DFT results

[r2SCAN meta-GGA] a-InGaZnO4 at a low density of 4.75 g/cm³, Ga atom (bonded to 4 O; 3.87 Å from the defect) at interstitial H (charge -1; as a hydroxyl; nearest metals Zn at 2.3 Å, Ga at 2.3 Å, In at 2.6 Å, In at 2.8 Å and In at 2.8 Å) (remark: not checked against measurements; a learned potential made the glass; it may ionize in a larger cell; metals trap two of the electrons, and in HSE06 such forms are almost never as stable as charge +1; includes a lasting rearrangement of the glass; without the cell's charged background, about 0.2 eV higher per unit of positive charge; with the core hole its sign may differ): Ga 1s XPS binding energy shift (initial-state approximation) referenced to the mean of all Ga sites in the defect-free film = 0.43 eV, initial-state Ga 1s core-level shift (CLS) from the same atom's binding energy in the pristine structure = -0.16 eV
[r2SCAN on HSE06 geometries] α-quartz silica (space group P3_221), complex of a C-on-O substitution and a C-on-O substitution, charge +1, spin 1/2, about C1 symmetry, nucleus: Si with 3 O at 1.60 to 1.61 Å and 1 C at 1.87 Å, 1.87 Å from the atom with the most spin (remark: this charge is never the stable one; the isotropic part lacks core polarization): isotropic HFCC of ²⁹Si = -35.2 MHz, anisotropic ²⁹Si hyperfine constant b (A∥ = a + 2b) = -4.90 MHz